Computed values

Compound & Symmetry & Case & experimental value & Functional & Remark & Computed energy gap [eV] \\
\hline
cubic PtAg3 & Pm-3m, cubic & uniaxial strain ε = +2% along [111] & - & AM05 & - & 0.00 \\
Cd2Pb3S3Se2 & Imm2 & on the lattice of Cd2Hg3S3Se2 & - & DFT-HSE06 & - & 0.96 \\
B2NP & I-42d & -1% uniaxial strain along [100] & - & GLLB-SC & - & 3.40 \\
ilmenite TiNiO3 & R-3, rhombohedral & - & - & DFT-HSE06 & not the ground state & 4.07 \\
white tin (tin) & - & uniaxial strain ε = -3% along [110] & unstrained Sn (I41/amd): band gap = 0 eV (a metal, no gap) & HISS+SOC & - & 0.00 \\
monoclinic Rh3AgGa2 & P2/m, monoclinic & - & - & DFT (LDA) & - & 0.00 \\
NaRhSSe & R3m & - & - & DSH & - & 1.94 \\
ZnHfN2 & I41/amd & - & - & DFT-HSE06 & - & 1.77 \\